{"formula": "β-Ga2O3", "case": "Mo replacing Ga (Mo_Ga), at the Ga site with 4 O neighbors (average distance 1.84 Å), spin moment 0 μB in the +3 charge state and 1 μB in the +2 charge state, with the +2 charge state in a metastable structure", "xc": "HSE06 + one-dimensional multiphonon theory", "remark": "the host also self-traps holes; the repulsion is overstated; such values missed their lab check badly, and real capture can be far faster", "direct multiphonon capture cross-section at 300 K (hole capture at charge +2) [cm²]": 1.4e-24, "direct multiphonon capture cross-section at 450 K (hole capture at charge +2) [cm²]": 3e-23, "direct multiphonon capture coefficient at 300 K (hole capture at charge +2) [cm³/s]": 8.7e-18}
{"formula": "alpha-Al2O3", "case": "native Al interstitial (Al_i), total spin moment of 1 μB in the +2 charge state and 0 μB in the +1 charge state", "xc": "HISS + one-dimensional multiphonon theory with HSE06 coupling", "remark": "one charge is never the lowest (negative U); from an extrapolated curve; near or past the s-wave limit, so it only shows fast capture; such values missed their lab check badly, and real capture can be far faster", "direct multiphonon capture cross-section at 300 K (electron capture at charge +2) [cm²]": 1.6e-12}
{"formula": "ordered Hf0.5Zr0.5O2", "sg": "Pc", "case": "La-vacancy pair (La_Zr–V_O), O position, neighbour shell 1 Hf + 2 Zr averaging 2.11 Å, spin moment 1 μB at q = +2, 0 μB at q = +1", "xc": "HISS + one-dimensional multiphonon theory with HSE06 coupling", "remark": "the host also self-traps holes; from an extrapolated curve; such values missed their lab check badly, and real capture can be far faster", "direct multiphonon capture cross-section at 300 K (hole capture at charge +1) [cm²]": 1.3e-16}
{"formula": "B4 OZn", "case": "Ga-vacancy pair (Ga_Zn–V_O), total spin moment of 1 μB in the +2 charge state and 0 μB in the +1 charge state", "xc": "r2SCAN + one-dimensional multiphonon theory with HSE06 coupling", "remark": "one charge is never the lowest (negative U); the pair isn't bound at some charges; one charge would lose its carrier to a band; such values missed their lab check badly, and real capture can be far faster", "direct multiphonon capture cross-section at 300 K (hole capture at charge +1) [cm²]": 6.7e-24}
{"formula": "diamond cubic Si", "sg": "Fd-3m", "case": "C-Cr pair (C_Si–Cr_i), total spin moment of 5 μB in the +1 charge state and 4 μB in the 0 charge state, with a metastable structure in the +1 charge state", "xc": "HSE06 + one-dimensional multiphonon theory", "remark": "the pair isn't bound at some charges; the carrier changes its orbital on the way; from an extrapolated curve; near or past the s-wave limit, so it only shows fast capture; such values missed their lab check badly, and real capture can be far faster", "direct multiphonon capture cross-section at 300 K (electron capture at charge +1) [cm²]": 6.8e-14, "direct multiphonon capture cross-section at 150 K (electron capture at charge +1) [cm²]": 6.9e-14, "direct multiphonon capture cross-section at 450 K (electron capture at charge +1) [cm²]": 5.4e-14, "direct multiphonon capture coefficient at 300 K (electron capture at charge +1) [cm³/s]": 1.4e-06, "activation energy of the capture cross-section near 300 K (electron capture at charge +1) [eV]": -0.01}
{"formula": "monoclinic HfO2", "sg": "P21/c", "case": "Y on Hf's site next to interstitial H, net spin 1 μB at charge -1 and 0 μB at charge -2, in a metastable form at charge -1", "xc": "r2SCAN + one-dimensional multiphonon theory with HSE06 coupling", "remark": "one charge is never the lowest (negative U); the pair isn't bound at some charges; depends on where the coupling is taken; such values missed their lab check badly, and real capture can be far faster", "direct multiphonon capture cross-section at 300 K (electron capture at charge -1) [cm²]": 2.7e-17}
{"formula": "beta-Si3N4", "sg": "P63/m", "case": "B on Si's site next to C on Si's site, net spin 1 μB at charge -2 and 0 μB at charge -3", "xc": "DD-r2SCAN + one-dimensional multiphonon theory with HSE06 coupling", "remark": "the pair isn't bound at some charges; one vibration describes it poorly; the repulsion is overstated; such values missed their lab check badly, and real capture can be far faster", "direct multiphonon capture cross-section at 300 K (electron capture at charge -2) [cm²]": 1.4e-21}
{"formula": "wurtzite GaN", "sg": "P63mc", "case": "Fe on Ga's site next to interstitial F, net spin 4 μB at charge 0 and 5 μB at charge -1", "xc": "DD-r2SCAN + one-dimensional multiphonon theory with HSE06 coupling", "remark": "the same atoms are lower as another defect; from an extrapolated curve; near or past the s-wave limit, so it only shows fast capture; such values missed their lab check badly, and real capture can be far faster", "direct multiphonon capture cross-section at 300 K (hole capture at charge -1) [cm²]": 2.2e-14}
{"formula": "2H-AlN", "case": "interstitial O atom (O_i), total spin moment of 1 μB in the -1 charge state and 0 μB in the -2 charge state, with a metastable structure in the -2 charge state", "xc": "r2SCAN + one-dimensional multiphonon theory with HSE06 coupling", "remark": "one charge is never the lowest (negative U); one vibration describes it poorly; other routes probably dominate; such values missed their lab check badly, and real capture can be far faster", "direct multiphonon capture cross-section at 300 K (hole capture at charge -2) [cm²]": 2.4e-18}
{"formula": "4H-CSi", "case": "C-Cl pair (C_Si–Cl_C), at the hexagonal C site and the quasi-cubic Si site, total magnetic moment 0 μB (charge +3) and 1 μB (charge +2), metastable state of charge +2", "xc": "DD-r2SCAN + one-dimensional multiphonon theory with HSE06 coupling", "remark": "the repulsion is overstated; such values missed their lab check badly, and real capture can be far faster", "direct multiphonon capture cross-section at 300 K (hole capture at charge +2) [cm²]": 3.8e-22}
{"formula": "InGaZnO4", "sg": "P2/m", "case": "Li on Zn's site next to N on O's site, with its cations ordered, on the O site with 2 Ga + 2 Zn neighbours at a mean 2.03 Å, net spin 2 μB at charge +2 and 1 μB at charge +1, in a metastable form at charge +1", "xc": "DD-r2SCAN + one-dimensional multiphonon theory with HSE06 coupling", "remark": "one charge is never the lowest (negative U); one vibration describes it poorly; from an extrapolated curve; other routes probably dominate; such values missed their lab check badly, and real capture can be far faster", "direct multiphonon capture cross-section at 300 K (hole capture at charge +1) [cm²]": 3.1e-19}